Calculated properties

PBEsol gives ordered Ba0.5Sr0.5O2 (space group Cmmm) (remark: doubtful: the cell and its end members may not have kept one structure) an energy of mixing from BaO2 and SrO2 in the I4/mmm structure of 28.52 meV/atom.

MACE-MPA-0+D3(BJ) (machine-learned potential) predicts that ordered Ba0.75Sr0.25O2 (space group Immm) (remark: doubtful: the cell and its end members may not have kept one structure) has an energy of mixing from BaO2 and SrO2 in the I4/mmm structure of 12.74 meV/atom.